DFT results

InN (space group P63mc) (wurtzite structure, in shear on (0001) along [1-100], other stresses relaxed) was studied in r2SCAN, where its strain energy (at 36.8% shear strain) equals 256.8 meV/atom and its strain energy (at 38.5% shear strain) equals 273.0 meV/atom. A periodically ordered alloy containing 1 Ca_Mo per 16 Mo lattice sites in Mo (space group Im-3m) (neutral Mo15Ca cell of symmetry Pm-3m, in tension along [100], other stresses relaxed) was studied in r2SCAN, where its strain energy (at 15% tensile strain) equals 251.4 meV/atom. Within r2SCAN, intermetallic TaAl3 (space group I4/mmm) (D022 structure, in shear on (110) along [1-10], other stresses relaxed) is found to have a strain energy (at 1.4% shear strain) of 0.8 meV/atom, a strain energy (at 3.5% shear strain) of 5.0 meV/atom, a strain energy (at 7% shear strain) of 20.0 meV/atom, a strain energy (at 10.5% shear strain) of 44.4 meV/atom and a strain energy (at 14% shear strain) of 76.7 meV/atom. Within r2SCAN, HfSi2 (hafnium silicide) (space group Cmcm) (C49 structure, axes c < a < b, in tension along [001], other stresses relaxed) (remark: past the first instability in r2SCAN) is found to have a strain energy (at 26.2% tensile strain) of 471.9 meV/atom. CdS (cadmium sulfide) (space group P63mc) (wurtzite structure, in shear on (0001) along [1-100], other stresses relaxed) was studied in r2SCAN, where its strain energy (at 1.4% shear strain) equals 0.2 meV/atom, its strain energy (at 3.5% shear strain) equals 1.4 meV/atom, its strain energy (at 7% shear strain) equals 5.7 meV/atom, its strain energy (at 10.5% shear strain) equals 12.7 meV/atom, its strain energy (at 14% shear strain) equals 22.2 meV/atom and its strain energy (at 17.5% shear strain) equals 33.9 meV/atom. Ni3Al (space group Pm-3m) (L12 structure, in tension along [100], other stresses relaxed) was studied in PBEsol (remark: past the first instability in PBEsol), where its strain energy (at 27.5% tensile strain) equals 360.6 meV/atom, its strain energy (at 30% tensile strain) equals 418.5 meV/atom, its strain energy (at 32.5% tensile strain) equals 477.6 meV/atom, its strain energy (at 35% tensile strain) equals 537.4 meV/atom, its strain energy (at 37.5% tensile strain) equals 597.0 meV/atom and its strain energy (at 40% tensile strain) equals 655.6 meV/atom. Within r2SCAN, intermetallic Pd2Al3 (space group P-3m1) (D513 structure, in tension along [10-10], other stresses relaxed) is found to have a strain energy (at 15% tensile strain) of 134.1 meV/atom, a strain energy (at 17.5% tensile strain) of 168.7 meV/atom, a strain energy (at 20% tensile strain) of 203.5 meV/atom, a strain energy (at 22.5% tensile strain) of 237.8 meV/atom and a strain energy (at 25% tensile strain) of 271.2 meV/atom. Within r2SCAN, a periodically ordered alloy containing 1 N_As per 8 As lattice sites in GaAs (gallium arsenide) (space group F-43m) (neutral Ga8As7N cell of symmetry F-43m, in tension along [111], other stresses relaxed) (remark: the structure may change to another form before the highest stress) is found to have a strain energy (at 20.3% tensile strain) of 181.9 meV/atom and a strain energy (at 21.6% tensile strain) of 198.2 meV/atom.